Simulation summary

Crystal  Space group  Case  Functional  Remark  Work function Φ [eV]
VAu  P21/m  (010) surface, 8.2 Å film  DFT-PBEsol  -  4.34
(110)-oriented half-Heusler ZrRuSb surface  -  t_film = 15.5 Å  r2SCAN+SOC  -  3.91
Sc4C2SbTe  P-6m2  (11-20) surface, 3.4 Å film  r2SCAN+SOC  -  3.16
Mg₃RhCu₂In₃  -  (101̄0)-oriented film, thickness: approx. 13 Å, indexing: ordered cell  AM05  -  3.74
TiPd  -  (100)-oriented film, with a thickness of about 11 Å  DFT-r2SCAN  -  4.18
(001)-oriented monoclinic Ag₃Sn₄ surface  C2/m, monoclinic  t_film = 11.1 Å  DFT (LDA)  -  4.45
TiV5  C2/m  (110) surface, 3.6 Å film  r2SCAN+rVV10  -  4.08
(100)-oriented tetragonal Pd₅Au₂Sb surface  I4/mmm, tetragonal  t_film = 4.1 Å  DFT-PBEsol  -  5.05
LiInF3  P-1  (010) surface, 9.5 Å film  EV93  -  5.04
(100)-oriented tetragonal VMoRu surface  P4/nmm, tetragonal  t_film = 12.1 Å  SOGGA  -  3.90
Y₄Ga₂N  -  (001)-oriented film, ca. 15 Å thick, in the ordered crystal's own setting, outermost Y sites occupied by In  DFT-HSE06  -  3.39
TiTaMoAl  P4mm  (110) surface, 6.9 Å film  DFT-HSE06  -  4.75
(101)-oriented tetragonal Ti₄WGe₃ surface  I4/mcm, tetragonal  t_film = 9.0 Å  r2SCAN+SOC  -  3.95
(101̄0)-oriented trigonal PdNiIn₃ surface  P3̄m1, trigonal  t_film = 11.5 Å  r2SCAN+rVV10  -  4.52
(100)-oriented orthorhombic Ge₂Si₂C surface  Imm2, orthorhombic  t_film = 5.4 Å  DFT-r2SCAN  doubtful: the cells may differ in a second way, such as a distortion that only some of them made, so their differences needn't come from the stated change  4.79
ScMoB2  Amm2  (010) surface, 8.1 Å film  rev-vdW-DF2  -  3.67
(110)-oriented tetragonal Zr₂InAl surface  P4/mmm, tetragonal  t_film = 6.5 Å  DFT-r2SCAN  -  3.81
LaAu2GaSn  P4/nmm  (100) surface, 4.5 Å film  r2SCAN+SOC  -  3.67
(0001)-oriented rhombohedral Ta₂W₅ surface  R3̄m, rhombohedral  t_film = 12.9 Å  DFT-HSE06  -  4.26
(001)-oriented monoclinic Ca₈PtIn₂ surface  C2/m, monoclinic  t_film = 20.2 Å  DFT-r2SCAN  -  2.92
MoIr3Al2  P4/mmm  (110) surface, 12.2 Å film  r2SCAN+SOC  -  4.83
Sc4IrCu2In  R-3m  (11-20) surface, 11.6 Å film  DFT-PBEsol  -  3.68
YNi2Ga  R-3m  (11-20) surface, 12.3 Å film  DFT-r2SCAN  -  4.16
(101)-oriented tetragonal BaNiAuP surface  P4/nmm, tetragonal  t_film = 7.3 Å  r2SCAN+SOC  -  3.67